{"compound": "amorphous InGaZnO4 of low density (5.24 g/cm³)", "system": "Zn atom (neighbours O at 1.84, 1.86 and 1.87 Å; nearest metal Ga at 3.04 Å; 2.29 Å from the defect) at an O vacancy (charge +2; the missing O was bonded to 1 In and 3 Zn; nearest metals In at 2.2 Å, Zn at 2.3 Å, Zn at 2.4 Å, Zn at 2.5 Å and Ga at 3.6 Å)", "method": "r2SCAN meta-GGA", "remark": "such values missed their lab check; a learned potential made the glass; includes a lasting rearrangement of the glass", "⁶⁷Zn quadrupole coupling C_Q (eQV_zz/h) [MHz]": 57.5, "electric field gradient asymmetry parameter": 0.11}